DFT (PBE) gives Fe2Ni [I4/mmm] a density of states N(E) averaged over approximately EF ± 0.2 eV of 0.802 states/eV per atom, a mean Fermi velocity ⟨vF⟩ of 3.615 10⁵ m/s, a degree of spin polarisation around EF of -36.03 % and a largest on-site spin moment of 2.505 Bohr magnetons. r2SCAN meta-GGA predicts that VMo2GeSi5 (010) [Cm] (film thickness 6.8 Å) has a density of states N(E) averaged over approximately EF ± 0.2 eV of 0.473 states/eV per atom, a degree of spin polarisation around EF of -29.82 % and a largest on-site spin moment of 1.537 Bohr magnetons.